Simulation summary

* Ba2SrZr2SnO9 (Cmmm): B3LYP (remark: doubtful: it includes the strain energy of another functional's geometry) Ba3Zr2SnO9–Sr3Zr2SnO9 mixing energy (Cmmm endmembers as reference) 0.508 meV per atom